## mono-H-terminated Ge(110), one H per top-layer Ge, etch step Br2(g) → Br (held as an anion, near the surface but with no covalent bond to it) + Br (on the site's own Ge and its neighbour Ge), with the surface's Ge-Ge parted (the first reaction of Br2 near the Ge-Ge back bond of (*Ge)(*GeH)2GeBr), 1.36 nm² surface cell
transition-state theory on HSE06-D3(BJ)//r2SCAN+rVV10 with a ωB97M-V cluster correction results
remark: r2SCAN+rVV10 missed its lab check on barriers; a lower path may exist; another bond may react more easily
log10 of the rate of crossing the barrier in s⁻¹ (from the gas at 1 Torr, per free site, 25 °C): -16.5
log10 of the rate of crossing the barrier in s⁻¹ (from the gas at 1 Torr, per free site, 250 °C): -8.6
log10 of the rate of crossing the barrier in s⁻¹ (from the gas at 1 Torr, per free site, 600 °C): -4.2
log10 of the rate constant of crossing the barrier in s⁻¹ (from the adsorbed state, 25 °C): -10.2
log10 of the rate constant of crossing the barrier in s⁻¹ (from the adsorbed state, 250 °C): -0.5
log10 of the rate constant of crossing the barrier in s⁻¹ (from the adsorbed state, 600 °C): 4.7